Simulation summary

We ran r²SCAN on an In atom (bonded to 5 O at 2.04 to 2.19 Å) in amorphous In-Ga oxide (In:Ga = 3:1) (defect-free, quenched sample 5) (remark: such values missed their lab check, which had only other elements; a learned potential made the glass; the sign means little, as η is near 1) and found that its quadrupole coupling C_Q of ¹¹⁵In is 183 MHz and its field-gradient asymmetry η is 0.95.

We ran HSE06 on r²SCAN geometries on an In atom (bonded to 5 O; 3.23 Å from the defect) at an O vacancy (charge +2; the missing O was bonded to 2 In, 1 Ga and 1 Zn; nearest metals Zn at 2.3 Å, In at 2.5 Å, In at 2.7 Å, Ga at 2.9 Å and In at 3.1 Å) in amorphous 3:1:1 indium-gallium-zinc oxide (remark: such values missed their lab check, which had only other elements; a learned potential made the glass) and found that its quadrupole coupling C_Q of ¹¹⁵In is 150 MHz.

When an In atom (bonded to 6 O at 2.13 to 2.29 Å) in amorphous In-Zn oxide (In:Zn = 5:1) (defect-free, quenched sample 5) is calculated with HSE06 on r²SCAN geometries (remark: such values missed their lab check, which had only other elements; a learned potential made the glass), the quadrupole coupling C_Q of ¹¹⁵In is 133 MHz.

We ran r²SCAN on an In atom (bonded to 6 O; 2.66 Å from the defect) at interstitial H (charge +1; as a hydroxyl; nearest metals Ga at 2.6 Å, In at 2.7 Å, In at 2.7 Å, Zn at 3.2 Å and Ga at 3.2 Å) in amorphous 2:3:1 indium-gallium-zinc oxide (remark: such values missed their lab check, which had only other elements; a learned potential made the glass; includes a lasting rearrangement of the glass) and found that its quadrupole coupling C_Q of ¹¹⁵In is 119 MHz and its field-gradient asymmetry η is 0.33.

We ran LAK on r²SCAN geometries on an In atom (bonded to 5 O and 1 H; to 6 O without the defect; 2.01 Å from the defect) at an O vacancy holding one H (charge -1; as H on metal; the missing O was bonded to 2 In and 2 Ga; nearest metals Ga at 1.9 Å, In at 2.1 Å, In at 2.2 Å, Ga at 2.3 Å and Ga at 3.6 Å) in amorphous indium gallium oxide with an atomic In:Ga ratio of 1:1 (remark: such values missed their lab check, which had only other elements; a learned potential made the glass; metals trap two of the electrons, and in HSE06 such forms are almost never as stable as charge +1) and found that its quadrupole coupling C_Q of ¹¹⁵In is -187 MHz.

When an In atom (bonded to 5 O; 3.42 Å from the defect) at interstitial H (charge +1; as a hydroxyl; nearest metals Zn at 2.5 Å, Zn at 2.6 Å, Ga at 3.3 Å, Zn at 3.4 Å and In at 3.4 Å) in amorphous InGaZnO4 with a low mass density of 5.24 g cm⁻³ is calculated with LAK on r²SCAN geometries (remark: such values missed their lab check, which had only other elements; a learned potential made the glass; includes a lasting rearrangement of the glass), the quadrupole coupling C_Q of ¹¹⁵In is 209 MHz.

When an In atom (bonded to 5 O; 2.45 Å from the defect) at an O vacancy (charge 0; the missing O was bonded to 4 In; nearest metals In at 1.9 Å, In at 2.0 Å, In at 2.4 Å, In at 2.5 Å and In at 3.6 Å) in amorphous form of In2O3 is calculated with r²SCAN (remark: such values missed their lab check, which had only other elements; a learned potential made the glass; it may ionize in a larger cell), the quadrupole coupling C_Q of ¹¹⁵In is 180 MHz and the field-gradient asymmetry η is 0.80.

When an In atom (bonded to 6 O; 2.64 Å from the defect) at interstitial H (charge +1; as a hydroxyl; nearest metals Zn at 2.4 Å, In at 2.5 Å, In at 2.6 Å, In at 2.7 Å and Zn at 2.8 Å) in amorphous indium zinc oxide with an atomic In:Zn ratio of 2:1 is calculated with LAK on r²SCAN geometries (remark: such values missed their lab check, which had only other elements; a learned potential made the glass), the quadrupole coupling C_Q of ¹¹⁵In is -283 MHz.

We ran r²SCAN on an In atom (bonded to 6 O; to 5 O without the defect; 2.71 Å from the defect) at interstitial H (charge -1; as a hydroxyl; nearest metals In at 2.5 Å, In at 2.7 Å, In at 2.7 Å, In at 2.7 Å and In at 2.8 Å) in amorphous In-Ga oxide (In:Ga = 2:1) (remark: such values missed their lab check, which had only other elements; a learned potential made the glass; metals trap two of the electrons, and in HSE06 such forms are almost never as stable as charge +1; includes a lasting rearrangement of the glass) and found that its quadrupole coupling C_Q of ¹¹⁵In is 157 MHz and its field-gradient asymmetry η is 0.71.

When an In atom (bonded to 5 O; to 6 O without the defect; 2.19 Å from the defect) at an O vacancy (charge 0; the missing O was bonded to 1 In and 2 Ga; nearest metals Ga at 1.5 Å, Ga at 1.7 Å, In at 2.2 Å, Ga at 3.5 Å and Ga at 3.6 Å) in amorphous indium gallium oxide with an atomic In:Ga ratio of 1:5 is calculated with LAK on r²SCAN geometries (remark: such values missed their lab check, which had only other elements; a learned potential made the glass), the quadrupole coupling C_Q of ¹¹⁵In is -183 MHz.

We ran r²SCAN on an In atom (bonded to 5 O; 3.12 Å from the defect) at interstitial H (charge -1; as H on metal; nearest metals Zn at 1.9 Å, Ga at 2.0 Å, In at 2.1 Å, In at 3.1 Å and In at 3.1 Å) in amorphous 10:1:1 indium-gallium-zinc oxide (remark: such values missed their lab check, which had only other elements; a learned potential made the glass; usually not the lowest form at this charge) and found that its quadrupole coupling C_Q of ¹¹⁵In is 286 MHz and its field-gradient asymmetry η is 0.55.

When an In atom (bonded to 5 O; 3.88 Å from the defect) at an O vacancy holding one H (charge +1; as H on metal; the missing O was bonded to 3 In and 1 Zn; nearest metals In at 2.2 Å, In at 2.3 Å, Zn at 2.5 Å, In at 2.6 Å and Ga at 3.3 Å) in amorphous 4:1:1 indium-gallium-zinc oxide is calculated with HSE06 on r²SCAN geometries (remark: such values missed their lab check, which had only other elements; a learned potential made the glass), the quadrupole coupling C_Q of ¹¹⁵In is -177 MHz.

We ran r²SCAN on an In atom (bonded to 6 O; to 5 O without the defect; 3.08 Å from the defect) at interstitial H (charge -1; as a hydroxyl; nearest metals Zn at 2.2 Å, Zn at 2.4 Å, Zn at 2.5 Å, In at 3.0 Å and In at 3.1 Å) in amorphous 3:2:1 indium-gallium-zinc oxide (remark: such values missed their lab check, which had only other elements; a learned potential made the glass; the structure isn't a minimum in HSE06; it may ionize in a larger cell; metals trap two of the electrons, and in HSE06 such forms are almost never as stable as charge +1; the sign means little, as η is near 1) and found that its quadrupole coupling C_Q of ¹¹⁵In is 141 MHz and its field-gradient asymmetry η is 0.92.

We ran LAK on r²SCAN geometries on an In atom (bonded to 5 O; to 6 O without the defect; 3.50 Å from the defect) at an O vacancy (charge +2; the missing O was bonded to 1 In and 2 Ga; nearest metals Ga at 2.1 Å, Ga at 2.4 Å, Ga at 2.8 Å, In at 3.2 Å and Ga at 3.4 Å) in amorphous In-Ga oxide (In:Ga = 1:2) (remark: such values missed their lab check, which had only other elements; a learned potential made the glass; includes a lasting rearrangement of the glass) and found that its quadrupole coupling C_Q of ¹¹⁵In is 135 MHz.

When an In atom (bonded to 6 O; 3.80 Å from the defect) at an O vacancy holding one H (charge +1; as H on metal; the missing O was bonded to 2 In and 2 Zn; nearest metals Zn at 1.9 Å, In at 2.1 Å, In at 2.2 Å, Zn at 2.7 Å and Zn at 3.4 Å) in amorphous indium zinc oxide with an atomic In:Zn ratio of 1:2 is calculated with LAK on r²SCAN geometries (remark: such values missed their lab check, which had only other elements; a learned potential made the glass; includes a lasting rearrangement of the glass), the quadrupole coupling C_Q of ¹¹⁵In is -169 MHz.

When an In atom (bonded to 5 O at 2.08 to 2.25 Å) in amorphous 1:1:4 indium-gallium-zinc oxide (defect-free, quenched sample 5) is calculated with r²SCAN (remark: such values missed their lab check, which had only other elements; a learned potential made the glass), the quadrupole coupling C_Q of ¹¹⁵In is 161 MHz and the field-gradient asymmetry η is 0.42.

We ran LAK on r²SCAN geometries on an In atom (bonded to 5 O and 1 H; to 5 O without the defect; 2.08 Å from the defect) at interstitial H (charge -1; as H on metal; nearest metals Ga at 1.6 Å, In at 2.1 Å, Zn at 2.9 Å, Zn at 3.4 Å and Zn at 3.4 Å) in amorphous 1:2:1 indium-gallium-zinc oxide (remark: such values missed their lab check, which had only other elements; a learned potential made the glass; usually not the lowest form at this charge; includes a lasting rearrangement of the glass) and found that its quadrupole coupling C_Q of ¹¹⁵In is -312 MHz.